{"formula": "(110) surface of anatase (I41/amd) TiO2", "case": "with water at a chemical potential of -1.5 eV from a free molecule's energy at 0 K, lowest termination found", "xc": "r2SCAN+rVV10", "remark": "this method missed its lab check", "surface energy [J/m²]": 1.43}
{"formula": "(001) surface of non-polar orthorhombic (Pbcn) HfO2", "case": "with water at a chemical potential of -1.0 eV from a free molecule's energy at 0 K, lowest termination found", "xc": "r2SCAN+rVV10", "remark": "this method missed its lab check", "surface energy [J/m²]": 0.93}
{"formula": "(110)-oriented surface of P21/c monoclinic Hf0.5Zr0.5O2", "case": "with water at a chemical potential of -1.0 eV from a free molecule's energy at 0 K, lowest termination found", "xc": "r2SCAN+rVV10", "remark": "this method missed its lab check", "surface energy [J/m²]": 0.98}